Within optB88-vdW, the (11-20) surface plane of AlTi2C MAX phase (slab thickness = 6.1 Å) (remark: doubtful: it includes the strain energy of another functional's geometry) is found to have a surface energy of 2.66 J/m^2.
Within PET-OMat-S (machine-learned potential), FeCuOSe in P3m1, #156 (remark: not the ground state; without LO-TO splitting) is found to have a highest Γ-point phonon frequency of 380 1/cm.
The (110) surface plane of B2 AlSc in Pm-3m, #221 (slab thickness = 7.1 Å) was studied in SevenNet-l3i5 (machine-learned potential), where its surface energy equals 1.11 J/m^2.
Within LDA, an isolated sheet of BiSbTe3 in R3m, #160 (2 ML) is found to have an IP of 5.09 eV.